Calculated properties

* In2VO5 (Pnma), (203) surface: r²SCAN WF 4.8 eV
* Zr9Mo4O3 (P63/mmc): r²SCAN compression modulus 165 GPa